First-principles data

Crystal, Symmetry, Case, Method, Remark, Result
bimolecular gas-phase insertion step SiH2 + SiH(CH3)3 → CH3Si(CH3)2SiH3, -, -, PBE0-D3(BJ)//ωB97X-D3(BJ), the same calculation in ωB97M-V missed its lab check on activation energies; a lower saddle may exist, 298 K activation enthalpy for the singlet channel measured from the separated-reactant asymptote -88.9 kJ/mol
"the aqueous conversion of [Hf(C2H2O3)(OH)2(H2O)3] (pentagonal bipyramidal, singlet, ligand bound by 1 alcohol O and 1 carboxyl O) to [Hf(C2H2O3)(OH)2(H2O)2] (octahedral, singlet, ligand bound by 1 alcohol O and 1 carboxyl O)", -, "balanced by liquid water; ligand, in any protonation state: glycolate", PBE0-D3(BJ)/SMD//B3LYP-D4 with no outer waters, not checked against measurements, ΔG° at 25 °C -16.1 kJ/mol
α-cristobalite SiO2(101) surface with 4.9 single silanols/nm², -, "etch step (*O)2(*S)SiF + HF(g) → (*O)2SiF2 + *SH (HF breaking the Si-S back bond; S in place of one of the site's O neighbours), in-plane cell area of 1.63 nm²", rev-vdW-DF2//r2SCAN+rVV10, not checked against measurements, adsorption energy ΔE_ads of the unreacted species (more negative = more strongly bound) -0.67 eV; ΔE (separated reactants → product) 0.03 eV
a-InGaZnO4 obtained at a quenching rate of 3 K ps⁻¹, -, "O atom (bonded to 2 In and 1 Ga; 3.17 Å from the defect) at interstitial H (charge +1; as a hydroxyl; nearest metals Ga at 2.5 Å, Ga at 2.5 Å, In at 2.7 Å, In at 2.7 Å and In at 3.0 Å)", r2SCAN, such values missed their lab check; a learned potential made the glass, ¹⁷O quadrupolar coupling constant C_Q 5.68 MHz; EFG tensor asymmetry 0.31
splitting of MoO(OH)* into MoO* and OH* on the Mo5Si3(110) surface with silicon as the outermost layer, -, -, harmonic transition-state theory on RPBE//rev-vdW-DF2, "only an estimate, as no saddle converged", lg(k_fwd/s⁻¹) at 200 °C 8.2; lg(k_fwd/s⁻¹) at 300 °C 9.0; lg(k_fwd/s⁻¹) at 400 °C 9.6; base-10 logarithm of the per-site reverse rate constant in s⁻¹ at 300 °C and unit coverages 10.0
TiAs2, Pnnm, "r²SCAN meta-GGA geometry, axes labelled b, a, c from longest to shortest", PBEsol + Boltzmann transport with a constant mean free path, not checked against measurements, "orbital magnetoresistance with the field perpendicular to the current (three-axis average, field × mean free path = 100 T nm) 2.7 %; orbital magnetoresistance with the field perpendicular to the current (three-axis average, field × mean free path = 1000 T nm) 73 %; orbital contribution to the longitudinal magnetoresistance at Bλ = 100 T nm, averaged over x, y and z 1.0 %; orbital contribution to the longitudinal magnetoresistance at Bλ = 1000 T nm, averaged over x, y and z 16 %"
"SiOCN (amorphous, 11 at% H, model formula Si40O40N18C10H14)", -, "reaction Si-N + HCl → Si-Cl + H-N of one molecule with one Si-N bond, single site selected for low ETS, d(Si–N) = 1.69 Å, attacked Si bonded to 2 O + 2 N, leaving N to 1 H + 2 Si at θ = 117°, 135° from this bond", transition-state theory on r2SCAN+rVV10, not checked against measurements; the glass is a bond-switching model; the highest of 2 saddles; the attacked bond doesn't fully break; a higher saddle may lie on the way; no tunnelling or back reaction, "common logarithm of the preexponential factor A in s⁻¹ (T = 25 °C, zero-point contribution included) 10.2; intrinsic rate constant at 400 °C with the molecule in place at the bond (log10 of the value in s⁻¹) 5.0; common logarithm of the rate per bond in s⁻¹ at sorption equilibrium with 1 bar of gas at 400 °C 2.3; common logarithm of the preexponential factor A in s⁻¹ (T = 400 °C, zero-point contribution included) 11.0; intrinsic rate constant at 900 °C with the molecule in place at the bond (log10 of the value in s⁻¹) 7.7; common logarithm of the rate per bond in s⁻¹ at sorption equilibrium with 1 bar of gas at 900 °C 3.6"
Co at the (11-22)[1-100] symmetric tilt grain boundary in hcp Ru, -, "substituting for Ru, 1.06 solute atoms per nm²", LDA, the functionals differ on the solute's moment, Co dopant magnetic moment 0.00 μ_B
TiSi, Pnma, "free-standing [010] nanowire (d = 0.45 nm), 4 atoms per unit cell, composition Ti2Si2", r2SCAN, "this method missed its lab check on elements' work functions; magnetic here, unlike the bulk, perhaps spuriously", work function Φ 3.74 eV
bare (110) face of molybdenum, -, "trimethylamine adsorbed, supercell area of 1.12 nm²", transition-state theory on rev-vdW-DF2//r2SCAN+rVV10, this method missed its lab check on desorption, Arrhenius parameter Ea of molecular desorption at 250 °C 1.08 eV; decadic logarithm of the molecular desorption rate constant in s⁻¹ at 150 °C 3.9; decadic logarithm of the molecular desorption rate constant in s⁻¹ at 250 °C 6.4; decadic logarithm of the molecular desorption rate constant in s⁻¹ at 350 °C 8.0; decadic logarithm of the molecular desorption rate constant in s⁻¹ at 450 °C 9.2
reaction Ir(EtCp)(cod)(g) + 81/2 O3(g) → Ir(s) + 15 CO2(g) + 81/2 O2(g) + 21/2 H2O(g), -, "cod: 1,5-cyclooctadiene", CCSD(T) with measured sublimation enthalpies, -, "change in enthalpy on reaction, ΔH, at 298 K -149.54 eV"
F on O's site in amorphous In-Ga-Zn oxide (In:Ga:Zn = 3:1:2), -, "at an O site originally bonded to In at 2.10 Å, In at 2.18 Å, In at 2.21 Å, In at 2.27 Å", HSE06, a learned potential made the glass; not checked against measurements; one site in one model; in a larger cell the conduction band may take its electrons; includes a lasting rearrangement of the glass, (+/−) charge transition level below the CBM -1.35 eV
amorphous HfO2 between TiN(001) electrodes with 5.2 more O per nm², -, Hf atom (bonded to 6 O at 2.06 to 2.33 Å and 1 N at 2.44 Å; 3.4 Å from the defect's centre; 3.4 Å into the amorphous HfO2 from the electrode's outer plane) at C on O's site (in the electrode's outer plane) in a stack, PBEsol ΔSCF on r2SCAN geometries, "atoms' shifts narrowly missed their lab check; one small model of the interface; the stack has a lower, rebuilt form; includes a wider rearrangement of the stack; atoms move off their sites; the oxide's binding energies are probably too high", "ΔEB(Hf 4f) relative to HfF4 vapor (solid referred to the Fermi level, vapor to the vacuum level) -8.30 eV"
polar Pca2₁ HfO2 containing Nd on 6.25% of cation sites together with compensating O-site vacancies on 1.56% of O sites, -, "fully relaxed, single Hf30Nd2O63 SQS", PBEsol, not checked against measurements, a lattice parameter 5.254 Å; b-axis length 5.041 Å; unit-cell parameter c 5.080 Å
amorphous Si3N4 with 4.3 NH2 and 4.3 NH per nm², -, "reaction [C5H7O2]* + RuCp2 → C5H5* + [C5H7O2]Ru(C5H5) (RuCp2 = bis(cyclopentadienyl)ruthenium) at a full inhibitor layer of acetylacetone (enol) (bound by Hacac + NH2* → C5H7O2* + NH3; 3.4 per nm²), less one molecule per cell,, 1.16 nm² cell, gas at 10 Pa", transition-state theory on HSE06-D3(BJ)//r2SCAN+rVV10, "not checked against measurements; from a constrained structure, not a true saddle; its edge-sharing tetrahedra may be unusually reactive; one patch of a glass that a learned potential made; the slab has a lower form; with estimated vibrations", log10 of the rate constant from the adsorbed state in s⁻¹ at 250 °C -45.0
ferroelectric LiNbO3, R3c, Mo interstitial defect, DD-RSH-CAM, a lower state may be missing; an unsure finite-size correction; a charge may not be stable; the guest may have taken a host atom's site; this method missed its lab check on levels, "PL FWHM (300 K, electron capture, initial charge +6) 0.75 eV"